crystal	case	method	remark	change in adsorption energy from the clean surface (positive if weaker) [eV]
AlI3 adsorbed on the mixed aluminum/cobalt-terminated (110) face of CoAl already carrying 14.3 aluminum adatoms per square nanometer	0.91 nm² of surface per periodic cell	optB88-vdW//rev-vdW-DF2	the same calculation in rev-vdW-DF2 missed its lab check on clean surfaces; an adsorbate has partly split; it may split as it lands; a ligand has nearly left the adsorbed molecule	0.56
HCN* on Si-terminated tetragonal WSi2(112) precovered with 14.5 Si*/nm²	1.24 nm² of surface per periodic cell	RPBE//rev-vdW-DF2	the same calculation in rev-vdW-DF2 missed its lab check on clean surfaces; an adsorbed state may be short-lived; the surface itself rearranges; the search may have missed a lower arrangement of the layer	-0.30
H2 adsorbed on Ru(0001) with a precoverage of 2.9 PF3 nm⁻²	1.02 nm² of surface per periodic cell	RPBE//rev-vdW-DF2	the same calculation in rev-vdW-DF2 missed its lab check on clean surfaces; it may split as it lands	0.00
SiHI2 adsorbed on Ni-terminated δ-Ni2Si(100) (axes b < a < c) precovered with 13.4 Si per nm²	1.05 nm² of surface per periodic cell	rev-vdW-DF2	this method missed its lab check on clean surfaces; the surface itself rearranges; an adsorbed state may be short-lived	1.25
Mo((CH3)3CN)2Cl2 adsorbed on Mo(110) precovered with 5.7 CH3 per nm²	1.75 nm² of surface per periodic cell	r2SCAN+rVV10//rev-vdW-DF2	the same calculation in rev-vdW-DF2 missed its lab check on clean surfaces; a ligand has nearly left the adsorbed molecule; an adsorbed state may be short-lived; it may split as it lands	3.19
Si atom adsorbed on Rh(211) at a Si precoverage of 4.5 nm⁻²	1.78 nm² of surface per periodic cell	rev-vdW-DF2	this method missed its lab check on clean surfaces; the clean surface's cell may differ in width	0.74
SiH2I2_ad on the NiSi(111) facet terminated by both Ni and Si and already bearing Cl adatoms at an areal density of 6.9 nm⁻²	1.16 nm² of surface per periodic cell	optB88-vdW//rev-vdW-DF2	the same calculation in rev-vdW-DF2 missed its lab check on clean surfaces; it may split as it lands; an adsorbed state may be short-lived; it binds differently on the clean surface	0.13
atomic H adsorbed on Si-terminated CoSi2(111) precovered with 0.7 iPr-dad per nm²	1.49 nm² cell, iPr-dad: 1,4-diisopropyl-1,4-diazabutadiene	rev-vdW-DF2	this method missed its lab check on clean surfaces; the clean surface's cell may differ in width	0.02
SiHI2 on Si-terminated MnP-type RhSi(011) (cell axes b < a < c) pre-covered with 8.8 Cl/nm²	1.58 nm² of surface per periodic cell	RPBE//rev-vdW-DF2	the same calculation in rev-vdW-DF2 missed its lab check on clean surfaces; an adsorbed state may be short-lived	1.62
CH3 on Al/Sc-terminated Al3Sc(111) with 2.5 Me-amd nm⁻² preadsorbed	2.03 nm² cell, Me-amd: N,N'-dimethylacetamidinate	optB88-vdW//rev-vdW-DF2	the same calculation in rev-vdW-DF2 missed its lab check on clean surfaces; the clean surface's cell may differ in width	0.15
TaI5 adsorbed on Al-terminated Al3Ta(110) precovered with 7.2 CH3 per nm²	1.4 nm² cell	RPBE//rev-vdW-DF2	the same calculation in rev-vdW-DF2 missed its lab check on clean surfaces; an adsorbed state may be short-lived; the layer has a lower arrangement that the search missed; it binds differently on the clean surface	1.60
AlH(CH3)2 adsorbed on Al-terminated RuAl(100) precovered with 2.5 (EtCp) per nm²	1.61 nm² cell	r2SCAN+rVV10//rev-vdW-DF2	the same calculation in rev-vdW-DF2 missed its lab check on clean surfaces; the layer rearranges into a higher form than its reference, and a lower one may exist; the search may have missed a lower arrangement of the layer; the clean surface's cell may differ in width	0.68
adsorbed SiHI2 on Si-terminated Mo3Si(110) carrying 5.9 pre-adsorbed O per nm²	1.35 nm² of surface per periodic cell	r2SCAN+rVV10//rev-vdW-DF2	the same calculation in rev-vdW-DF2 missed its lab check on clean surfaces; the layer rearranges into a higher form than its reference, and a lower one may exist; an adsorbed state may be short-lived	0.18
MoF6 adsorbed on the F-precovered (14.5 nm⁻²), Si-terminated (112) surface of tetragonal MoSi2	1.24 nm² of surface per periodic cell	RPBE//rev-vdW-DF2	the same calculation in rev-vdW-DF2 missed its lab check on clean surfaces; the surface itself rearranges; the layer rearranges into a lower form than its reference; it may split as it lands; a ligand has nearly left the adsorbed molecule; the layer has a lower arrangement that the search missed; may include a further rebuilding of the surface	2.25
SiH3CH3 adsorbed on Si-terminated IrSi(011) (axes b < a < c) precovered with 2.5 CH2CHCH2 per nm²	1.57 nm² of surface per periodic cell	optB88-vdW//rev-vdW-DF2	the same calculation in rev-vdW-DF2 missed its lab check on clean surfaces; it may split as it lands	0.01
SiH3SiH2SiH2 adsorbed on Ru/Si-terminated CsCl-type RuSi(110) precovered with 6.2 CO per nm²	0.97 nm² cell	r2SCAN+rVV10//rev-vdW-DF2	the same calculation in rev-vdW-DF2 missed its lab check on clean surfaces; an adsorbate has partly split	2.15